DFT results

When the reaction Mo(CH2CHCH2)Cp(CO)2* + O* → Mo(CH2CHCH2)(CO)2* + cyclo[CH(O)CHCHCHCH]* on Mo(321) is calculated with harmonic transition-state theory on RPBE//rev-vdW-DF2 (remark: the barrier may be far too high, as the path may not begin at the reactant's lowest pose; only an estimate, as no saddle converged), the log10(k_rev/s⁻¹) at 300 °C, per site at unit coverages is -9.0.
When the reaction Rh(EtCp)(chd)* → Rh(cyclo[CH2CHCHCHCHCH])(EtCp)* + H* on Rh(111) (chd: 1,3-cyclohexadiene) is calculated with harmonic transition-state theory on optB88-vdW//rev-vdW-DF2 (remark: the same calculation in rev-vdW-DF2 missed its lab check on barriers; an adsorbate's ring lies on the surface, and has nearly left its metal), the log10(k_rev/s⁻¹) at 300 °C, per site at unit coverages is -11.7.
When the elementary step cyclo[CH(SiI2)CHCHCHCH]* → (Cp)* + SiI2* on Ni/Si-terminated (010) NiSi in the b < a < c axis convention is calculated with harmonic transition-state theory on rev-vdW-DF2 (remark: this method missed its lab check on barriers; the barrier may be far too high, as the path may not begin at the reactant's lowest pose), the log10(k_rev/s⁻¹) at 300 °C, per site at unit coverages is 1.9.
When the reaction Ir(Cp)* + O* → Ir(cyclo[CCHCHCHCH])* + OH* on Ir(100) is calculated with harmonic transition-state theory on r2SCAN+rVV10//rev-vdW-DF2 (remark: the same calculation in rev-vdW-DF2 missed its lab check on barriers; an adsorbate's ring lies on the surface, and has nearly left its metal), the log10(k_rev/s⁻¹) at 300 °C, per site at unit coverages is 1.2.